Simulation summary

With PBE, we obtain for FeMn3Zn4 (space group P4/mmm) (+3% biaxial strain in the (001) plane, other dimensions held) an average DOS within approximately ±0.2 eV of the Fermi level of 0.663 states/eV per atom, an electron spin polarization in an energy window around E$_F$ of -45.01 % and a largest single-site spin moment (m$_{max}$) of 3.019 Bohr magnetons.
With PBE, we obtain for SnPd$_3$ (space group Pm$\bar{3}$m) (fixed CoPd$_3$ cell) (remark: doubtful) an average DOS within approximately ±0.2 eV of the Fermi level of 0.223 states/eV per atom.